PrFeN2 in Cmcm by r²SCAN → V/N 13 Å³ per atom
carbon in Immm, orthorhombic by HSE → computed E_gap 1.4 eV [experiment: C (phase not stated): band gap 5.47 eV (300 K)]
(11-20) Cu2Be13Te14 surface in R3m, rhombohedral by r2SCAN+rVV10 → E_surf 0.6 J/m2
Li2AgSb in F-43m, cubic, gap: HSE06, wavelength: 365, period: 100, width: 30, height: 150 by an index that was given by hand (remark: with an index that was given by hand) → 365 nm transmittance as a wire-grid polarizer 58 %, film refractive index at 365 nm 4.01, film k at 365 nm 2.48